Calculated properties

formula & functional & surface energy per unit area [J m⁻²] & surface-clearing potential [eV] & average surface stress [N/m] & distance in Δμ to the closest phase boundary [eV] & energy change on segregation [eV] \\
\hline
Sb in the Si(001) surface at a strain of −4% and As chemical potential Δμ = −0.3 eV & r²SCAN & 0.671 & -0.971 & 1.76 & 0.67 & -1.61 \\